compound & space group & case & method & remark & ¹³⁹La A-tensor principal component (smallest in magnitude) [MHz] & intermediate-magnitude principal value of the ¹³⁹La hyperfine tensor [MHz] & largest-magnitude principal value of the ¹³⁹La hyperfine tensor [MHz] \\
\hline
alpha-Al2O3 & - & oxygen-lanthanum pair (O_i–La_Al), charge +1, spin 1/2, about C1 symmetry, nucleus: La with 11 O at 2.12 to 3.04 Å, part of the defect, 2.56 Å from the atom with the most spin & DFT-HSE06 & the isotropic part lacks core polarization & -20.4 & -21.3 & -24.3 \\
hexagonal La2O3 & #164 & vacancy-nitrogen pair (VO–NO), charge 0, spin 1/2, on the O site with 6 La at a mean 2.73 Å and the O site with 4 La at a mean 2.39 Å, about Cs symmetry, nucleus: La with 7 O at 2.35 to 2.75 Å, 3.82 Å from the atom with the most spin, mean of 2 alike & DFT-HSE06 & the isotropic part lacks core polarization & 11.1 & 11.2 & 11.7 \\
monoclinic HfO2 & #14 & sulfur-lanthanum pair (SO–LaHf), charge 0, spin 1/2, on the O site with 3 Hf at a mean 2.08 Å, about C1 symmetry, nucleus: La with 6 O at 2.24 to 2.45 Å and 1 S at 2.94 Å, part of the defect, 2.94 Å from the atom with the most spin & DFT-HSE06 & this charge is never the stable one; the isotropic part lacks core polarization & 32.2 & 32.6 & 81.0 \\
baddeleyite (ZrO2) & - & tantalum-lanthanum pair (TaZr–LaZr), charge +1, spin 1/2, about C1 symmetry, nucleus: La with 7 O at 2.24 to 2.46 Å, part of the defect, 4.42 Å from the atom with the most spin & DFT-HSE06 & hardly checked against measurements for such a metal; a lower, rearranged state exists; the isotropic part lacks core polarization & 56.5 & 57.0 & 142 \\